## AgPt<sub>2</sub>O<sub>6</sub> (P-31m, trigonal)
r2SCAN results
sizes of spin moments (with spin-orbit coupling, Ag): 0.16 μB